r2SCAN meta-GGA predicts that Al3GaYN5 (Imm2, no. 44) (on the lattice of InGaAl3N5) has a min. optical phonon freq. at Γ (imag. as negative) of 81.93 cm⁻¹, an ε_∞ (isotropic average) of 5.117 and a static refractive index n(0) averaged over directions of 2.262.
PET-MAD-S 1.6 (machine-learned potential) gives SnSrCs2Cl6 (Fm-3m, no. 225) a bulk modulus K of 23 GPa.